First-principles data

crystal, space group, case, theory, remark, result
the Σ5 (210)[001] symmetric tilt grain boundary in diamond-cubic Ge, -, -, r²SCAN, not checked against measurements, work of separation 2.04 J/m²
bare W(110) versus amorphous Si3N4 with 4.3 NH2 and 4.3 NH per nm², -, "initial uptake of WOCl4 with no inhibitor, precursor at 10 Pa", transition-state theory on rev-vdW-DF2//r²SCAN+rVV10 (no better than guessing on published processes), "this method missed its lab check on sticking probabilities; first steps on ideal surfaces, not a film's selectivity; one patch of a glass that a learned potential made; the slab has a lower form; this approach missed its lab check on selectivity; uptake on W(110) may be too high", log10 of the uptake rate on W(110) over that on Si3N4 (250 °C) 0.0; log10 of the uptake rate on W(110) over that on Si3N4 (400 °C) 0.1; log10 of the uptake rate on W(110) over that on Si3N4 (550 °C) 0.3
gas-phase reaction between MoO₂I₂ and CH₃ yielding MoO₂I and CH₃I by abstraction, -, -, transition-state theory with Eckart tunneling on PBE0-D3(BJ)//ωB97X-D3(BJ), "not checked against measurements; part of the path wasn't followed, so the barrier may be higher", "log10 of the rate constant in cm³ molecule⁻¹ s⁻¹ (100 °C, high-pressure limit) -15.1; log10 of the rate constant in cm³ molecule⁻¹ s⁻¹ (200 °C, high-pressure limit) -13.9; log10 of the rate constant in cm³ molecule⁻¹ s⁻¹ (300 °C, high-pressure limit) -13.5; log10 of the rate constant in cm³ molecule⁻¹ s⁻¹ (400 °C, high-pressure limit) -13.3"
wurtzite BeO, P63mc, "F on O's site next to interstitial H, in its lowest form at each charge", HSE, not checked against measurements, transition level above the valence band top at a hydrostatic volume change of -1.5% (0/-2) 8.623 eV; transition level above the valence band top at a hydrostatic volume change of +1.5% (0/-2) 8.465 eV; transition level above the valence band top at -2% biaxial strain in the (001) plane (0/-2) 8.514 eV; transition level above the valence band top at +2% biaxial strain in the (001) plane (0/-2) 8.432 eV; transition level above the valence band top at -1% strain under uniaxial stress along [100] in the most favourable orientation (0/-2) 8.563 eV; transition level above the valence band top at +1% strain under uniaxial stress along [100] in the most favourable orientation (0/-2) 8.534 eV
H_i in a-In-Ga-Zn-O (In:Ga:Zn = 2:3:1), -, -, r²SCAN, "a learned potential made the glass; not checked against measurements; the RPA puts such levels lower in energy; some of its traps are shallow in r2SCAN, and may ionise in a larger cell", "standard deviation over samples of the transition level (+1/-1, between each charge's most stable site) 0.18 eV"
beta-Ga2O3, C2/m, "N on O's site, on the O site with 3 Ga neighbours at a mean 1.87 Å, net spin 0 μB at charge +1 and 1 μB at charge 0", DD-r²SCAN, -, transition level above valence band (+1/0) 2.01 eV; transition level below conduction band (+1/0) 3.53 eV
3C-carborundum, F-43m, "O-vacancy pair (O_C–V_C), 3C polytype, charge +1, spin 1/2, about Cs symmetry, nucleus: Si with 2 C at 2.02 Å and 3 Si at 2.35 to 2.63 Å, 2.63 Å from the atom with the most spin", r²SCAN on HSE06 geometries, -, net spin on the atom (in its Voronoi cell) 0.099 electrons
amorphous SiO2 with 4.1 OH per nm², -, "reaction [C8H11O2Si]* + Mo(CO)6 → [C8H11O2Si]Mo(CO)5* + CO at a full inhibitor layer of trimethoxy(phenyl)silane (bound by SiPh(OMe)3 + H* → SiC8H11O2* + CH4O; 2.1 per nm²), 1.45 nm² cell, gas at 10 Pa", transition-state theory on rev-vdW-DF2//r²SCAN+rVV10, not checked against measurements; one patch of a glass that a learned potential made; the slab has a lower form; with estimated vibrations, Arrhenius activation energy of the reaction from the adsorbed state (250 °C) 1.27 eV; log10 of the rate constant of the reaction from the adsorbed state in s⁻¹ (250 °C) 0.8; log10 of the reverse rate constant in s⁻¹ (250 °C) 8.7; Arrhenius activation energy of desorption of the gaseous product (250 °C) 0.11 eV; log10 of the rate constant of desorption of the gaseous product in s⁻¹ (250 °C) 12.5; log10 of the reaction probability per collision (250 °C) -11.6
indium monophosphide (InP), F-43m, "ordered alloy with scandium at a site fraction x = 1/8 on the indium sublattice, neutral In₇ScP₈ supercell, space group F-43m, uniaxial tension along [111], all other stress components relaxed", r²SCAN, not checked against measurements; earlier instabilities weren't tested, ideal tensile strength (first peak of the true stress) 12.2 GPa; engineering tensile strain at the peak stress 16.8 %; change in the ideal tensile strength from the pure host's -3.4 %
cubic LiRhAl₂, Fm-3m, -, TASK, not checked against measurements, ballistic conductance per area (across the (001) plane) 0.896 ×10¹⁵ S/m²; ballistic conductance per area (across the (110) plane) 0.886 ×10¹⁵ S/m²; ballistic conductance per area (across the (111) plane) 0.900 ×10¹⁵ S/m²; ballistic conductance per area (mean over all planes) 0.895 ×10¹⁵ S/m²
β-ZrF₄(100) slab, -, "reaction Zr* + 4 F* + CF3COOH(g) → Zr vacancy + ZrF3(CF3COO)(g) + HF(g) at a top Zr atom (originally bonded to 6 F), 1.54 nm² slab cell", rev-vdW-DF2//r²SCAN+rVV10, r2SCAN+rVV10 missed its lab check on which materials etch, overall reaction energy per atom removed 2.89 eV
amorphous InGaZnO_x (In/Ga/Zn molar ratio 2/1/2), -, "In atom (neighbours O at 2.01, 2.06, 2.16 and 2.22 Å; nearest metal Zn at 3.02 Å; 2.54 Å from the defect) at an O vacancy (charge +2; the missing O was bonded to 3 In; nearest metals In at 2.5 Å, In at 2.5 Å, In at 2.5 Å, In at 3.3 Å and Zn at 3.4 Å)", HSE06 on r²SCAN geometries, "such values missed their lab check, which had only other elements; a learned potential made the glass; includes a lasting rearrangement of the glass", quadrupole coupling C_Q of ¹¹⁵In 675 MHz; field-gradient asymmetry η 0.61
rutile TiO₂ supercell (8 formula units) with 1 Y and 1 V substituting for Ti atoms, -, "lowest-energy configuration found, relaxed to zero stress, space group Cm, parent rutile axes with a ≤ b", DFT-LDA, not checked against measurements; functionals give different forms of the rutile cell, lattice constant a 4.644 Å; lattice constant b 4.644 Å; lattice constant c 2.992 Å; volume per formula unit 32.21 Å³; largest deviation of a cell angle from 90° 3.3 degrees
gaseous BMe(NEtMe), -, name: (ethylmethylamido)(methyl)boron, ωB97M-V//ωB97X-D3(BJ), not checked against measurements; more diffuse functions might bind the anion more; the ion is at best metastable, adiabatic electron affinity -0.06 eV; anion vertical detachment energy 0.16 eV
CH₄ on free-standing single-layer h-BN, -, "non-dissociative adsorption, θ = 0.74 nm⁻²", r²SCAN+rVV10, not checked against measurements, adsorption energy (negative if bound) -0.13 eV
gaseous PCl2(OEt), -, name: dichloro(ethoxy)phosphine, binary-encounter-Bethe (BEB) theory on Hartree-Fock orbitals with an ωB97M-V threshold, not checked against measurements, "electron-impact ionization rate coefficient (Maxwellian electrons, kT = 2 eV) 2.4e-16 m³/s; electron-impact ionization rate coefficient (Maxwellian electrons, kT = 3 eV) 2.3e-15 m³/s; electron-impact ionization rate coefficient (Maxwellian electrons, kT = 5 eV) 1.7e-14 m³/s; electron-impact ionization rate coefficient (Maxwellian electrons, kT = 10 eV) 9.7e-14 m³/s"
gas-phase dissociation GeMe(vinyl) → GeMe + C2H3, -, -, PBE0-D3(BJ)//ωB97X-D3(BJ), not checked against measurements, bond dissociation energy at 0 K 3.12 eV
"wurtzite Al₀.₈₃Sc₀.₁₇N doped with O (6.25% of anion sites), charge-compensated by cation vacancies (2.08% of cation sites)", -, "no applied stress, one SQS realization with cell contents Al₃₉Sc₈N₄₅O₃", r²SCAN+rVV10, -, mean Bader charge of Al 2.50 e; mean Bader charge of Sc 1.90 e; mean Bader charge of N -2.39 e; mean Bader charge of O -1.68 e
low-density amorphous InGaZnO₄ (5.53 g/cm³), -, "O atom (bonded to 1 Ga and 2 Zn; to 2 Ga and 1 Zn without the defect; 3.50 Å from the defect) at an O vacancy holding one H (charge +1; as H on metal; the missing O was bonded to 2 In, 1 Ga and 1 Zn; nearest metals Ga at 1.8 Å, In at 2.2 Å, In at 2.6 Å, Zn at 3.6 Å and Zn at 3.7 Å)", r²SCAN, such values missed their lab check; a learned potential made the glass; includes a lasting rearrangement of the glass, quadrupole coupling C_Q of ¹⁷O 4.04 MHz; field-gradient asymmetry η 0.39
the Σ25 (534)[11-2] symmetric tilt grain boundary in CsCl-type RhAl, -, -, GGA-PBEsol, not checked against measurements, work of separation 3.36 J/m²
tetragonal (P42/nmc) HfO2 with Ce on 37.5% of the cation sites, -, "stress-free, one quasi-random Hf20Ce12O64 cell", r²SCAN, "not checked against measurements; the tetragonal cell is distorted, and is tetragonal only on average", mean optical permittivity 5.58
the aqueous equilibrium [Au(H2O)2]⁺ + CH2N5⁻ ⇌ [Au(CH2N5)(H2O)] + H2O, -, "ligand, in any protonation state: 5-aminotetrazolate", PBE0-D3(BJ)/SMD//B3LYP-D4 with no outer waters, the same calculation in ωB97M-V/SMD missed its lab check; the method's mean absolute error on like measurements is 8.8 log units, log10 of the binding constant at 25 °C 18.1
a free-standing (001) film of 6 cation layers cut from monoclinic (P21/c) ZrO2, -, with 2 H2O taken up on each face per 27 Å² cell, one-shot HSE06 on r²SCAN+rVV10 orbitals and geometries, the same calculation in r2SCAN+rVV10 missed its lab check, "surface energy (mean of both faces, relative to the crystal and free H2O at 0 K) 0.0 J/m2; energy change from the bare film (per H2O taken up, negative if favorable) -1.214 eV"
a free-standing (101) film of 6 cation layers cut from tetragonal (P42/nmc) HfO2, -, "indexed on a 3.6 × 3.6 × 5.2 Å cell, bare, doped with 2 Sc for Hf and 1 O vacancy per 45 Å² cell, dopants in the second cation layer", LDA on r²SCAN+rVV10 geometries, the same calculation in r2SCAN+rVV10 missed its lab check; the doped film is only metastable; includes the doped film's leaving its phase with the dopants in the middle, segregation energy from the film's middle (negative if favorable) -0.003 eV per Sc
Si(100) (2×1) reconstructed surface with every dimer atom capped by one Cl, -, "PH3 adsorbed, A = 1.18 nm², P = 10 Pa", transition-state theory on HSE06-D3(BJ)//r²SCAN+rVV10, not checked against measurements, "log10 of the equilibrium fractional coverage by the intact molecule, ignoring reactions (250 °C) -8.1"
hydroxylated α-Al₂O₃(0001) surface with 15.3 bridging OH groups per nm², -, "Si atom (bonded to 2 F, and to O of the surface) of intact adsorbed SiF2, coverage = 0.73/nm2", r²SCAN ΔSCF on r²SCAN+rVV10 geometries, not checked against measurements, core-level Si 2p3/2 binding-energy shift (relative to Si bonded to 2 F in gaseous SiF2) -4.02 eV; initial-state part of the Si 2p3/2 shift (relative to Si bonded to 2 F in gaseous SiF2) -2.03 eV; final-state (screening) part of the Si 2p3/2 shift (relative to Si bonded to 2 F in gaseous SiF2) -1.99 eV
non-crystalline In-Zn oxide of metal composition In:Zn = 2:1, -, "Zn atom (bonded to 4 O at 1.91 to 2.13 Å), no defects, quench #2", r²SCAN with semicore states, such values missed their lab check; a learned potential made the glass, quadrupole coupling C_Q of ⁶⁷Zn 25.7 MHz
cubic aluminium antimonide (AlSb), F-43m, "Si_Al at the ISF on the (111) plane, charge state +1", r²SCAN (VASP), not checked against measurements; uncertain by about 0.005 eV from the potential step across the fault, "segregation energy (on the site nearest the fault plane, negative if bound, from the side of the polar fault on which the guest's energy is lower) 0.009 eV; segregation energy (on the lowest site near the fault, negative if bound, from the side of the polar fault on which the guest's energy is lower) 0.000 eV"
"loss of one O atom from adsorbed RuO₃ to the Ru(0001) surface, leaving RuO₂* and O*", -, -, RPBE//rev-vdW-DF2, the saddle has no imaginary mode on a rigid slab, activation barrier from the adsorbed reactant 0.48 eV; energy of the transition state relative to the gas-phase reactant -3.08 eV
individual Bi atom on a free-standing 1H-MoS₂ monolayer in which O occupies one S site of the upper S plane, -, at the first-order saddle point of the penetration path, r²SCAN+rVV10, -, height above the sheet's mid-plane -0.76 Å; Bader charge of Bi 0.93 e; Hirshfeld moment of Bi 0.09 μB; net spin moment 1 μB; shortest Bi-O distance 2.22 Å; shortest Bi-S distance 2.44 Å
conversion of adsorbed Ir(CH₂CHCH₂)(CO)₃ and adsorbed oxygen into adsorbed Ir(CH₂CHCH)(CO)₃ and adsorbed OH on Ir(211), -, -, rev-vdW-DF2, this method puts whole depositions too far uphill, reaction energy (each species adsorbed separately) -0.72 eV
amorphous Si3N4 with 4.3 NH2 and 4.3 NH per nm², -, "(benzene)(1,3-cyclohexadiene)ruthenium adsorbed, 1.16 nm² cell, gas at 10 Pa", transition-state theory on rev-vdW-DF2//r²SCAN+rVV10, not checked against measurements; one patch of a glass that a learned potential made; the slab has a lower form, "log10 of the equilibrium fractional coverage by the intact molecule, ignoring reactions (250 °C) -7.3"